First-principles data

[ωB97M-V/SMD//B3LYP-D4] the aqueous cleavage of the Al-O bond of Al(OH)2(H2O)-OSi(OH)3 (a cluster model of a silicate of Al) by HBr, 3 further explicit waters, etchant at 1 mol/L, its parts already together, a path on which the metal first binds the new group (remark: this method missed its lab check; the metal has fewer neighbors than in many solids, so may react far more easily than its film; the metal may hold too few waters; ωB97M-V's barriers on metals are below measured ones; forms with a further bridge, which can be much lower, were left out): Gibbs free energy barrier at 25 °C (largest rise from the reactants or any preceding minimum) = 60.2 kJ/mol, log10 of the Eyring rate constant per bond (s⁻¹) at 25 °C and 1 M preassociated etchant = 2.2